| compound | symmetry | system | theory | remark | result |
|---|---|---|---|---|---|
| Ag$_{5}$Pt$_{3}$ | R$\bar{3}$m | - | PET-OMAD-S (machine-learned potential) | - | bulk modulus 166 GPa |
| ordered ZnS$_{0.25}$Se$_{0.75}$ | P3m1 | -1.5% biaxial strain parallel to (0001) | HLE16 | - | mean electronic relative permittivity 4.903; long-wavelength refractive index (mean over directions) 2.214 |
| K$_{2}$Rb$_{3}$CsAs$_{2}$ | P3m1 | external pressure of 1 GPa | r2SCAN | - | volume 39 Å³ per atom |
| ZrHfAlC | P-3m1 | - | r2SCAN+D3(BJ)-ATM | - | energy of formation -0.8 eV per atom |
| LaScAg2F8 | I4/mmm | - | r2SCAN | - | density 5.358 g/cm³; mean distance to the nearest neighbour 2.252 Å; lattice constant a 5.452 Å; lattice constant c 11.50 Å; mean distance from La to its 8 nearest neighbours 2.419 Å; mean distance from Sc to its 8 nearest neighbours 2.171 Å |
| MgMoN2 | P63/mmc | +2% uniaxial strain along [0001] | r2SCAN | without LO-TO splitting | top optical phonon 777 cm⁻¹ |
| ordered GaP$_{0.5}$As$_{0.5}$ | P3m1 | - | optB86b-vdW | - | volume 22 Å³ per atom |
| Hg3Al3S3IBr2 | P31m | - | r2SCAN | doubtful: the cell and its end members may not have kept one structure | energy of mixing from HgAlSBr and HgAlSI in the P3m1 structure -6.367 meV/atom |
| Ra2ZrTiO6 | Fm-3m | - | r2SCAN | - | energy of formation -3.4 eV per atom |
| Ti | P6/mmm | ε = +1.5% along [0001], all other strain components zero | PET-MAD-S 1.6 (machine-learned potential) | - | lowest optical phonon at the zone centre (negative if imaginary) 134.2 cm⁻¹ |
| CrAlH6 | R-3 | - | PBEsol+DMFT | - | calculated band gap 1.6 eV |
| Zn$_{2}$HgMgS$_{4}$ | R3m | +2.4% biaxial strain parallel to (0001), zero out-of-plane strain | PBEsol | - | lowest optical phonon at the zone centre (negative if imaginary) 33.33 cm⁻¹ |